TeSe2 in C2/m, sheet, 1 layer; rVV10; EA 4.10 eV
tetragonal magnesium zinc telluride (MgZn$_{2}$Te$_{3}$) in I-4m2, (100)-oriented surface, 10.9 Å thick; HISS; EA 3.11 eV
Sn2Ge3C in Imm2, (100) surface, 9.7 Å film; HISS; EA 4.28 eV
monoclinic strontium scandium oxide (Sr$_{2}$Sc$_{2}$O$_{5}$) in C2/m, (001)-oriented surface, 11.1 Å thick; HISS; EA 1.54 eV
rhombohedral YZrHCl in R3m, (11-20)-oriented surface, 7.0 Å thick; GGA-PBEsol; EA 2.86 eV
rhombohedral Cd$_{2}$Zn$_{3}$S$_{2}$Se$_{3}$ in R3m, (11-20)-oriented surface, 4.0 Å thick; GGA-PBEsol; EA 3.62 eV
BaHOBr in Pnma, (010) surface, 10.8 Å film; HSEsol+SOC; EA 1.19 eV
scheelite-type NaReO$_{4}$, (001)-oriented surface, 8.7 Å thick; r²SCAN; EA 4.57 eV
In4GaP5 in I-4m2, (100) surface, 4.1 Å film; GGA-PBEsol; EA 3.95 eV
monoclinic cesium lithium lead selenide (CsLiPbSe$_{2}$) in C2/m, (010)-oriented surface, 9.0 Å thick; r²SCAN; EA 1.44 eV
MgAc2O4 in I4/mmm, (100) surface, 3.9 Å film; HSE; EA 1.27 eV
orthorhombic LuScS$_{2}$Br$_{2}$ in Pmm2, two-dimensional (2D) nanosheet, 2L; optB88-vdW (remark: doubtful); EA 4.59 eV
CdZn4S3Te2 in Imm2, (010) surface, 8.1 Å film; r²SCAN; EA 3.71 eV
B3N2P in I-4m2, (100) surface, 6.9 Å film; TASK; EA 3.85 eV
tetragonal silver mercury iodide (Ag$_{2}$HgI$_{4}$) in I-42m, (101)-oriented surface, 11.3 Å thick; GGA-PBEsol; EA 4.25 eV
Rb2K2CdP2 in R-3m, (11-20) surface, 5.8 Å film; r²SCAN; EA 1.15 eV